Relaxed structures from a DFT study of NH2NH adsorbed on Ir(211) precovered with 12.8 F per nm²

They can include metastable forms and reference structures, such as a clean host or a free molecule. Learned potentials proposed many of the starting structures, and made any amorphous part.

A slab (F14H3Ir72N2), relaxed in rev-vdW-DF2 with the first 36 atoms held:
91
Lattice="10.5678 0 0 -2.1136 10.3543 0 0 0 25" pbc="T T F"
Ir 9.511 0.863 6
Ir 7.397 2.589 6
Ir 5.284 4.314 6
Ir 3.17 6.04 6
Ir 1.057 7.766 6
Ir -1.057 9.492 6
Ir 3.523 0 6.788
Ir 1.409 1.726 6.788
Ir -0.705 3.451 6.788
Ir 7.75 5.177 6.788
Ir 5.636 6.903 6.788
Ir 3.523 8.629 6.788
Ir 5.988 0.863 7.575
Ir 3.875 2.589 7.575
Ir 1.761 4.314 7.575
Ir -0.352 6.04 7.575
Ir 8.102 7.766 7.575
Ir 5.988 9.492 7.575
Ir 0 0 8.363
Ir 8.454 1.726 8.363
Ir 6.341 3.451 8.363
Ir 4.227 5.177 8.363
Ir 2.114 6.903 8.363
Ir 0 8.629 8.363
Ir 2.466 0.863 9.151
Ir 0.352 2.589 9.151
Ir 8.806 4.314 9.151
Ir 6.693 6.04 9.151
Ir 4.579 7.766 9.151
Ir 2.466 9.492 9.151
Ir 7.045 0 9.938
Ir 4.932 1.726 9.938
Ir 2.818 3.451 9.938
Ir 0.705 5.177 9.938
Ir -1.409 6.903 9.938
Ir 7.045 8.629 9.938
Ir 9.504 0.849 10.684
Ir 7.387 2.583 10.676
Ir 5.259 4.307 10.713
Ir 3.151 6.024 10.732
Ir 1.042 7.741 10.736
Ir -1.054 9.466 10.706
Ir 1.389 1.706 11.503
Ir 9.846 3.427 11.505
Ir 7.734 5.152 11.506
Ir 5.631 6.89 11.513
Ir 3.524 8.622 11.507
Ir 1.393 10.349 11.512
Ir 5.982 0.875 12.289
Ir 1.757 4.297 12.302
Ir 8.104 7.761 12.287
Ir 6.011 9.499 12.346
Ir 3.863 2.599 12.36
Ir -0.347 6.016 12.365
Ir 8.438 1.711 12.997
Ir 6.328 3.441 13.027
Ir -2.111 10.338 13.026
Ir 4.268 5.235 13.059
Ir 2.169 6.968 13.065
Ir 0.039 8.674 13.057
Ir 2.436 0.883 13.806
Ir 0.306 2.548 13.802
Ir 8.756 4.24 13.802
Ir 6.72 6.022 13.798
Ir 4.632 7.818 13.804
Ir 2.501 9.54 13.787
Ir 7.075 0.162 14.569
Ir 5.014 1.764 14.583
Ir 2.691 3.371 14.607
Ir 7.165 8.634 14.574
Ir 0.55 5.023 14.679
Ir 9.083 6.754 14.666
F 3.947 4.961 15.108
F 1.867 6.614 15.125
F -0.185 8.33 15.14
F -0.134 2 15.609
F 6.361 5.596 15.649
F 2.118 0.471 15.662
F 8.325 3.721 15.668
F 4.407 7.558 15.7
F 2.242 9.215 15.673
F 6.468 10.06 15.925
F 3.947 2.556 16.145
F 6.147 0.985 16.222
N -0.642 5.728 16.228
F 7.953 7.776 16.249
F 1.591 4.093 16.27
H 9.306 4.942 16.53
H 0.556 7.148 16.973
N -0.109 6.422 17.262
H 0.185 5.836 18.045

A slab (F14H3Ir72N2), relaxed in rev-vdW-DF2 with the first 36 atoms held:
91
Lattice="10.5678 0 0 -2.1136 10.3543 0 0 0 25" pbc="T T F"
Ir 9.511 0.863 6
Ir 7.397 2.589 6
Ir 5.284 4.314 6
Ir 3.17 6.04 6
Ir 1.057 7.766 6
Ir -1.057 9.492 6
Ir 3.523 0 6.788
Ir 1.409 1.726 6.788
Ir -0.705 3.451 6.788
Ir 7.75 5.177 6.788
Ir 5.636 6.903 6.788
Ir 3.523 8.629 6.788
Ir 5.988 0.863 7.575
Ir 3.875 2.589 7.575
Ir 1.761 4.314 7.575
Ir -0.352 6.04 7.575
Ir 8.102 7.766 7.575
Ir 5.988 9.492 7.575
Ir 0 0 8.363
Ir 8.454 1.726 8.363
Ir 6.341 3.451 8.363
Ir 4.227 5.177 8.363
Ir 2.114 6.903 8.363
Ir 0 8.629 8.363
Ir 2.466 0.863 9.151
Ir 0.352 2.589 9.151
Ir 8.806 4.314 9.151
Ir 6.693 6.04 9.151
Ir 4.579 7.766 9.151
Ir 2.466 9.492 9.151
Ir 7.045 0 9.938
Ir 4.932 1.726 9.938
Ir 2.818 3.451 9.938
Ir 0.705 5.177 9.938
Ir -1.409 6.903 9.938
Ir 7.045 8.629 9.938
Ir 9.52 0.842 10.703
Ir 7.38 2.588 10.69
Ir 5.264 4.303 10.721
Ir 3.169 6.021 10.713
Ir 1.034 7.766 10.714
Ir -1.067 9.473 10.746
Ir 1.409 1.707 11.525
Ir 9.841 3.416 11.495
Ir 7.717 5.178 11.473
Ir 5.617 6.885 11.504
Ir 3.497 8.604 11.511
Ir 1.39 10.342 11.522
Ir 5.98 0.833 12.288
Ir 3.879 2.578 12.312
Ir 1.737 4.309 12.297
Ir -0.374 5.987 12.303
Ir 8.106 7.753 12.298
Ir 5.977 9.471 12.279
Ir 8.436 1.692 12.991
Ir 2.086 6.879 13.036
Ir 0.016 0.049 13.105
Ir 6.37 3.501 13.114
Ir 4.22 5.22 13.084
Ir 0.038 8.646 13.117
Ir 2.519 0.905 13.828
Ir 0.337 2.635 13.816
Ir 8.783 4.277 13.833
Ir 6.72 6.105 13.803
Ir 4.589 7.803 13.802
Ir 2.496 9.501 13.807
Ir 7.108 0.04 14.548
Ir 5.039 1.75 14.596
Ir 2.755 3.41 14.578
Ir 0.74 5.211 14.568
Ir 9.125 6.801 14.576
Ir 6.998 8.605 14.569
N 6.372 3.316 15.138
F 4.058 4.888 15.227
F -0.215 8.339 15.199
F 8.261 10.118 15.188
N 7.756 3.46 15.585
H 5.855 4.097 15.592
F 4.197 7.432 15.642
F 2.196 0.486 15.659
F -0.173 2.326 15.675
F 6.371 5.752 15.713
F 2.221 9.089 15.654
H 8.141 2.549 15.907
F 7.665 0.711 16.254
H 7.781 4.166 16.343
F 4.747 1.352 16.434
F 2.503 3.106 16.43
F 0.999 5.546 16.397
F 8.878 6.341 16.422
F 6.729 8.333 16.426

A slab (F14H3Ir72N2), relaxed in rev-vdW-DF2 with the first 36 atoms held:
91
Lattice="10.5678 0 0 -2.1136 10.3543 0 0 0 25" pbc="T T F"
Ir 9.511 0.863 6
Ir 7.397 2.589 6
Ir 5.284 4.314 6
Ir 3.17 6.04 6
Ir 1.057 7.766 6
Ir -1.057 9.492 6
Ir 3.523 0 6.788
Ir 1.409 1.726 6.788
Ir -0.705 3.451 6.788
Ir 7.75 5.177 6.788
Ir 5.636 6.903 6.788
Ir 3.523 8.629 6.788
Ir 5.988 0.863 7.575
Ir 3.875 2.589 7.575
Ir 1.761 4.314 7.575
Ir -0.352 6.04 7.575
Ir 8.102 7.766 7.575
Ir 5.988 9.492 7.575
Ir 0 0 8.363
Ir 8.454 1.726 8.363
Ir 6.341 3.451 8.363
Ir 4.227 5.177 8.363
Ir 2.114 6.903 8.363
Ir 0 8.629 8.363
Ir 2.466 0.863 9.151
Ir 0.352 2.589 9.151
Ir 8.806 4.314 9.151
Ir 6.693 6.04 9.151
Ir 4.579 7.766 9.151
Ir 2.466 9.492 9.151
Ir 7.045 0 9.938
Ir 4.932 1.726 9.938
Ir 2.818 3.451 9.938
Ir 0.705 5.177 9.938
Ir -1.409 6.903 9.938
Ir 7.045 8.629 9.938
Ir 9.514 0.839 10.717
Ir 7.394 2.584 10.679
Ir 5.263 4.312 10.72
Ir 3.167 6.023 10.713
Ir 1.042 7.766 10.709
Ir -1.069 9.467 10.746
Ir 1.399 1.708 11.505
Ir 9.842 3.423 11.508
Ir 7.729 5.157 11.509
Ir 5.619 6.888 11.511
Ir 3.505 8.604 11.508
Ir 1.396 10.337 11.512
Ir 5.982 0.857 12.287
Ir 3.883 2.579 12.291
Ir 1.734 4.316 12.296
Ir -0.372 6.004 12.302
Ir 8.099 7.742 12.308
Ir 5.969 9.48 12.293
Ir 8.438 1.703 13.016
Ir 6.342 3.437 13.036
Ir 0.031 0.043 13.11
Ir 4.237 5.216 13.098
Ir 2.084 6.89 13.054
Ir 0.039 8.641 13.106
Ir 2.51 0.91 13.801
Ir 0.366 2.617 13.803
Ir 6.714 6.05 13.813
Ir 4.584 7.803 13.805
Ir 2.504 9.517 13.794
Ir 8.756 4.269 13.937
Ir 7.089 0.083 14.566
Ir 5.003 1.793 14.566
Ir 2.785 3.415 14.564
Ir 0.763 5.239 14.552
Ir 9.123 6.822 14.579
Ir 6.985 8.585 14.571
F 3.991 4.952 15.205
F -0.181 8.341 15.2
F 8.273 10.073 15.192
F 4.181 7.455 15.649
F 2.255 0.506 15.655
F 0.007 2.187 15.721
N 8.511 3.559 15.744
F 6.287 5.661 15.716
F 2.296 9.263 15.693
H 9.276 2.84 15.991
F 7.618 0.659 16.307
F 5.341 2.298 16.373
F 2.54 3.087 16.418
H 6.906 4.52 16.419
F 0.744 5.237 16.44
F 8.863 6.455 16.44
F 6.707 8.308 16.429
N 7.626 3.755 16.618
H 7.633 3.17 17.462

A slab (F14H3Ir72N2), relaxed in rev-vdW-DF2 with the first 36 atoms held:
91
Lattice="10.5678 0 0 -2.1136 10.3543 0 0 0 25" pbc="T T F"
Ir 9.511 0.863 6
Ir 7.397 2.589 6
Ir 5.284 4.314 6
Ir 3.17 6.04 6
Ir 1.057 7.766 6
Ir -1.057 9.492 6
Ir 3.523 0 6.788
Ir 1.409 1.726 6.788
Ir -0.705 3.451 6.788
Ir 7.75 5.177 6.788
Ir 5.636 6.903 6.788
Ir 3.523 8.629 6.788
Ir 5.988 0.863 7.575
Ir 3.875 2.589 7.575
Ir 1.761 4.314 7.575
Ir -0.352 6.04 7.575
Ir 8.102 7.766 7.575
Ir 5.988 9.492 7.575
Ir 0 0 8.363
Ir 8.454 1.726 8.363
Ir 6.341 3.451 8.363
Ir 4.227 5.177 8.363
Ir 2.114 6.903 8.363
Ir 0 8.629 8.363
Ir 2.466 0.863 9.151
Ir 0.352 2.589 9.151
Ir 8.806 4.314 9.151
Ir 6.693 6.04 9.151
Ir 4.579 7.766 9.151
Ir 2.466 9.492 9.151
Ir 7.045 0 9.938
Ir 4.932 1.726 9.938
Ir 2.818 3.451 9.938
Ir 0.705 5.177 9.938
Ir -1.409 6.903 9.938
Ir 7.045 8.629 9.938
Ir 9.5 0.841 10.729
Ir 7.399 2.562 10.709
Ir 5.281 4.294 10.689
Ir 3.161 6.036 10.674
Ir 1.032 7.762 10.71
Ir -1.075 9.471 10.735
Ir 1.414 1.713 11.51
Ir 9.844 3.437 11.514
Ir 7.733 5.162 11.511
Ir 5.628 6.87 11.502
Ir 3.509 8.599 11.5
Ir 1.406 10.349 11.518
Ir 1.779 4.31 12.243
Ir 5.986 0.841 12.31
Ir -0.361 6.045 12.337
Ir 6.007 9.44 12.309
Ir 3.903 2.595 12.367
Ir 8.089 7.766 12.359
Ir 6.347 3.425 13.04
Ir 4.217 5.165 12.989
Ir 2.094 6.891 13.016
Ir 0.062 0.069 13.065
Ir 8.49 1.758 13.063
Ir 0.045 8.682 13.051
Ir 2.529 0.918 13.817
Ir 0.397 2.639 13.783
Ir 8.776 4.314 13.809
Ir 6.659 5.996 13.808
Ir 4.547 7.704 13.799
Ir 2.498 9.47 13.811
Ir 4.876 10.226 14.541
Ir 5.109 1.69 14.627
Ir 2.801 3.65 14.558
Ir 0.728 5.242 14.607
Ir 6.88 8.495 14.635
Ir 9.116 6.758 14.663
F 8.241 1.423 15.134
F -0.289 8.452 15.12
F 8.19 10.072 15.094
F 6.238 5.461 15.617
F 4.063 7.122 15.587
F 2.281 0.649 15.706
F 0.154 2.337 15.675
F 8.493 3.909 15.712
F 2.136 8.981 15.661
F 4.383 3.286 15.792
F 1.93 4.509 16.238
N -0.379 5.902 16.202
F 7.942 7.583 16.199
F 5.72 9.313 16.224
F 5.51 1.096 16.42
H -0.912 5.101 16.602
H 0.742 7.473 16.759
N 0.213 6.678 17.141
H 0.663 6.155 17.895

A slab (F14Ir72), relaxed in rev-vdW-DF2 with the first 36 atoms held:
86
Lattice="10.5678 0 0 -2.1136 10.3543 0 0 0 25" pbc="T T F"
Ir 9.511 0.863 6
Ir 7.397 2.589 6
Ir 5.284 4.314 6
Ir 3.17 6.04 6
Ir 1.057 7.766 6
Ir -1.057 9.492 6
Ir 3.523 0 6.788
Ir 1.409 1.726 6.788
Ir -0.705 3.451 6.788
Ir 7.75 5.177 6.788
Ir 5.636 6.903 6.788
Ir 3.523 8.629 6.788
Ir 5.988 0.863 7.575
Ir 3.875 2.589 7.575
Ir 1.761 4.314 7.575
Ir -0.352 6.04 7.575
Ir 8.102 7.766 7.575
Ir 5.988 9.492 7.575
Ir 0 0 8.363
Ir 8.454 1.726 8.363
Ir 6.341 3.451 8.363
Ir 4.227 5.177 8.363
Ir 2.114 6.903 8.363
Ir 0 8.629 8.363
Ir 2.466 0.863 9.151
Ir 0.352 2.589 9.151
Ir 8.806 4.314 9.151
Ir 6.693 6.04 9.151
Ir 4.579 7.766 9.151
Ir 2.466 9.492 9.151
Ir 7.045 0 9.938
Ir 4.932 1.726 9.938
Ir 2.818 3.451 9.938
Ir 0.705 5.177 9.938
Ir -1.409 6.903 9.938
Ir 7.045 8.629 9.938
Ir 9.513 0.837 10.723
Ir 7.391 2.581 10.683
Ir 5.259 4.311 10.723
Ir 3.171 6.022 10.716
Ir 1.032 7.759 10.713
Ir -1.07 9.475 10.748
Ir 1.401 1.706 11.515
Ir 9.854 3.419 11.478
Ir 7.718 5.168 11.473
Ir 5.621 6.887 11.521
Ir 3.504 8.604 11.514
Ir 1.395 10.34 11.519
Ir 5.983 0.855 12.298
Ir 3.878 2.577 12.301
Ir 1.737 4.312 12.294
Ir -0.353 6.031 12.287
Ir 8.092 7.745 12.314
Ir 5.97 9.48 12.306
Ir 8.432 1.719 13.048
Ir 2.098 6.898 13.042
Ir 0.021 0.046 13.127
Ir 6.358 3.432 13.053
Ir 4.241 5.212 13.115
Ir 0.042 8.65 13.106
Ir 2.501 0.912 13.812
Ir 0.323 2.639 13.799
Ir 8.799 4.311 13.751
Ir 6.73 6.011 13.82
Ir 4.587 7.792 13.814
Ir 2.504 9.519 13.804
Ir 7.103 0.09 14.574
Ir 5.014 1.814 14.572
Ir 2.765 3.42 14.569
Ir 0.711 5.198 14.56
Ir 9.106 6.775 14.584
Ir 6.993 8.568 14.578
F 3.997 4.948 15.201
F -0.208 8.333 15.171
F 8.249 10.102 15.198
F 6.421 5.453 15.636
F 2.229 0.505 15.658
F -0.17 2.361 15.651
F 4.197 7.435 15.651
F 2.243 9.192 15.672
F 1.072 5.655 16.34
F 7.332 0.289 16.422
F 5.141 2.043 16.426
F 2.47 3.097 16.408
F 8.895 6.47 16.443
F 6.724 8.239 16.416
